low-density amorphous InGaZnO4 (5.53 g/cm³), O atom (bonded to 1 In, 1 Ga and 2 Zn; 3.08 Å from the defect) at an O vacancy holding two H (charge +2; as one H on metal and a hydroxyl; the missing O was bonded to 2 In, 1 Ga and 1 Zn; nearest metals Ga at 1.7 Å, Zn at 2.0 Å, In at 2.6 Å, In at 2.9 Å and Ga at 3.1 Å) / r2SCAN (remark: such values missed their lab check; a learned potential made the glass; the sign means little, as η is near 1) / ¹⁷O QCC (C_Q): 1.35 MHz / asymmetry η_Q of the quadrupole coupling tensor: 0.98